Calculated properties

| Formula | System | Theory | Remark | Ta incorporation energy (source: monoclinic TaON, sink: monoclinic HfO₂) [eV per Ta] | Change in the vacuum-level step ΔE_vac due to doping (high-E_vac minus low-E_vac surface, labeled before doping) [eV] |
|---|---|---|---|---|---|
| substrate-free Hf₀.₅Zr₀.₅O₂ film with a thickness of 6 cation layers, cut parallel to the (100) plane of the polar Pca21 crystal | polar axis c, Hf and Zr in alternate planes, 1×2 cell, bare, doped with 1 Ta for Hf and 1 N for O per 51 Å² cell, dopants in the second cation layer at the face with the lower vacuum level before doping | LDA on r²SCAN+rVV10 geometries | not checked against measurements; the doped film is only metastable | 0.491 | 0.07 |